DFT results

With r2SCAN meta-GGA, we obtain for Fe3GeH [Pm-3m] a net magnetization of 1.6 μ_B/atom.
With r2SCAN0, we obtain for Li2BeCl4 (lithium beryllium chloride) [Pnma, orthorhombic] a net magnetization of 0.0 μ_B/atom.
Calculations on CuCr4VS8 (copper chromium vanadium sulfide) [R3m, rhombohedral] with r2SCAN meta-GGA yield a net magnetization of 1.0 μ_B/atom.
With r2SCAN meta-GGA, we obtain for SrCoSc2S6 (strontium cobalt scandium sulfide) [Cm, monoclinic] (remark: the magnetic order is undecided) a net magnetization of 0.0 μ_B/atom.